Q: What does DFT (PBE) give for the neutral point defect Va(Mg) in half-Heusler MgLiAs (48-atom supercell, elemental reference states)?
A: The ΔEf is 3.25 eV.

Task: estimate the DFT-LDA result for ferroelectric LN in R3c (remark: doubtful: it includes the strain energy of another functional's geometry).
Answer: formation energy per atom -2.96 eV atom⁻¹
In experiments on it, the formation enthalpy is -2.8299 eV/atom (hexagonal, 298 K).

Task: estimate the MACE-MPA-0 (machine-learned potential) result for the point defect O(N) in AlBNP in P-6m2 (1 of 12 replaced) (remark: doubtful: it includes the strain energy of another functional's geometry).
Answer: substitution energy E_sub -3.13 eV

Q: What does r2SCAN meta-GGA give for the point defect C(N) (next to 3 Si) in Sn3Si3N8 in P-6 (1 of 16 replaced)?
A: The total magnetization of the cell is 0.999 μB and the largest local magnetic moment (spin contribution) is 0.404 μB.

Task: estimate the HSE06@PBE result for the (11-20) face of HgZnS2 (mercury zinc sulfide) in P3m1 (film 3.9 angstroms in thickness).
Answer: calculated direct band gap 3.241 eV

Task: estimate the r2SCAN meta-GGA result for Pb6SeS2Te3 in Cm.
Answer: formation energy per atom -0.57 eV atom⁻¹

Task: estimate the DFT (PBE) result for the point defect Cl(S) in Pb4SSeTe2 in R3m (1 of 4 replaced) (remark: doubtful: it includes the strain energy of another functional's geometry).
Answer: substitution energy E_sub -0.26 eV

Task: estimate the PBE0@PBE result for the (001) face of rock-salt silver(I) chloride in Fm-3m (film 22.2 angstroms in thickness).
Answer: valence band maximum below the vacuum level 7.04 eV
Experiment gives AgCl (Fm-3m) an ionisation energy of 7.55 eV (UPS).

Q: What does DFT (PBE) give for the (11-20) face of bismuth antimonide in R3m (film 4.4 angstroms in thickness) (remark: doubtful: the gap is so narrow that the bands may be crossed or inverted)?
A: The calculated direct band gap is 0.415 eV.

Q: What does DFT (PBEsol) give for the (100) face of MgFeF4 (magnesium iron fluoride) in Cmmm (film 10.0 angstroms in thickness)?
A: The surface energy is 0.56 J/m^2.

Q: What does DFT (PBE) give for Sn3Ge3C2 in R3m?
A: The DOS near EF (about ±0.4 eV) is 0.453 states/eV per atom.

Task: estimate the r2SCAN meta-GGA result for the (110) face of B3 aluminum arsenide (film 10.1 angstroms in thickness).
Answer: valence band maximum below the vacuum level 5.62 eV
Experimentally, AlAs (F-43m) has an ionisation energy of 6 eV.

Task: estimate the DFT (PBE) result for the (10-10) face of wurtzite aluminum nitride (film 13.5 angstroms in thickness).
Answer: valence band maximum below the vacuum level 5.65 eV
In experiments on AlN (P63mc), the ionisation energy is 9.5 eV (air-exposed epitaxial film, unchanged after sputter and anneal, synchrotron ARUPS).

Q: What does PBE0@PBE give for a two-dimensional structure of HfZrS4 (hafnium zirconium sulfide) in C2/m (2-layer stack)?
A: The calculated energy gap is 2.69 eV.

Q: What does AM05 give for Cu substituting for Li in LiHg3 in P63/mmc (under +1.2% of biaxial strain in the (0001) plane, 1 in 6)?
A: The DOS near EF (about ±0.4 eV) is 0.253 states/eV per atom.

Task: estimate the PBE+D4 result for the neutral point defect Va(O) (3-fold site) in disilver trioxide in Fdd2 (30-atom host supercell).
Answer: calculated HOMO-LUMO gap 0.000 eV